Simulation summary

substitutional C on an O site with added H near the amorphous HfO2/amorphous In3GaZn2O8 interface, 2.5 Å from interface 1 on the amorphous In3GaZn2O8 side | r2SCAN (remark: one site in one model; a metastable level in HSE06; the glass itself may hold the carrier; the same calculation in HSE06 missed its lab check) | E_t − E_v (0/-1), a-In3GaZn2O8 0.96 eV